BaSr2Sn3O9 [P-3m1] was studied in PBE+D3(BJ) (remark: doubtful: the cell and its end members may not have kept one structure), where its energy of mixing from BaSnO3 and SrSnO3 in the Pm-3m structure equals 1.070 meV/atom.